LiCsBrCl [No. 129]; DFT-PBE; bulk modulus 16 GPa
ZrTi4N5 [R-3m]; SevenNet-0 (machine-learned potential); bulk modulus 272 GPa